Simulation summary

mBEEF run on IrMg4Zn [I4/m], Ag at the Ir position, 1 out of 10 finished: density of states within about 0.4 eV of the Fermi energy = 0.408 states/eV per atom
DFT (PBEsol) run on As4Ca2Ni3Pd [P-4m2], neutral vacancy on the Ni sublattice (4-fold site), 30-atom supercell finished: density of states within about 0.4 eV of the Fermi energy = 0.510 states/eV per atom
mBEEF run on W5Mo7 [P2/m] finished: density of states within about 0.4 eV of the Fermi energy = 0.552 states/eV per atom
HSEsol run on CaIrSn3 [I4mm] finished: density of states within about 0.4 eV of the Fermi energy = 0.348 states/eV per atom
r2SCAN+D3(BJ)-ATM run on Nb14SnZn [P4/mmm], neutral vacancy on the Nb sublattice (site 1 of 5), 32-atom supercell finished: density of states within about 0.4 eV of the Fermi energy = 0.973 states/eV per atom
DFT-LDA run on In3Sn5 [Pmmm], neutral vacancy on the In sublattice (next to 2 In and 10 Sn), 32-atom supercell finished: density of states within about 0.4 eV of the Fermi energy = 0.501 states/eV per atom
GAM run on Pt4Zn3Ga [C2/m], Tl substituting for Ga, 1 in 4 finished: density of states within about 0.4 eV of the Fermi energy = 0.231 states/eV per atom
vdW-DF-C09 run on NiPd2Sc3Sn3 [P-62m] finished: density of states within about 0.4 eV of the Fermi energy = 0.401 states/eV per atom